First-principles data

Calculations on ReWO<sub>6</sub> (Pmma, orthorhombic) (+3% strain along the [100] axis, no transverse cell relaxation) with GGA-PBEsol yield a calculated E<sub>gap</sub> of 0.00 eV.
With GGA-PBE, we obtain for rhombohedral Al<sub>4</sub>C<sub>3</sub> (+2% strain applied along the [0001] axis) an E<sub>strained</sub> − E<sub>unstrained</sub> of 4.698 meV/atom and a uniaxial stress (tension positive) of 6.439 GPa.